compound	system	functional	remark	Bader charge of the reacting In atom at the transition state [e]	Bader charge of the reacting O atom at the transition state [e]	Bader charge of the reacting C atom at the transition state [e]	Bader charge of the reacting F atom at the transition state [e]
bare (111)-oriented bixbyite In$_2$O$_3$ surface	etch step CH2F2(g) → CH2F (on 1 O) + F (on 2 In) (CH2F2 breaking its C-F bond), periodic slab with a lateral area of 1.78 nm²	r2SCAN+rVV10	charges from the smooth valence density	1.97	-1.18	0.79	-0.72